First-principles data

Crystal, Symmetry, Case, Functional, Result
tetragonal CdPSb, P41212, -, hybrid DFT (HSE06), mean atomic volume 29.2 Å3/atom
cubic As4CdGa3Li, P-43m, -, r²SCAN+rVV10, E_form -0.41 eV/atom
hexagonal CInNY3, P63mc, spin-orbit: if heavy, linear response in r²SCAN, electron-phonon mass enhancement parameter λ 0.41
monoclinic B4Co4CuFeNi2, Pm, -, DFT (r2SCAN), E_form -0.14 eV/atom